Simulation summary

InGaZnO₄ (amorphous), O atom (bonded to 2 In, 1 Ga and 1 Zn; 3.77 Å from the defect) at interstitial H (charge -1; as H on metal; nearest metals Zn at 1.6 Å, Zn at 1.7 Å, Ga at 2.5 Å, Ga at 2.8 Å and In at 3.5 Å)
functional: r2SCAN
remark: not checked against measurements; a learned potential made the glass; usually not the lowest form at this charge; includes a lasting rearrangement of the glass; without the cell's charged background, about 0.2 eV higher per unit of positive charge; with the core hole its sign may differ
initial-state O 1s core-level binding energy shift relative to the O average in the defect-free film: 0.18 eV
defect-induced initial-state shift in the O 1s binding energy of the same atom: -0.39 eV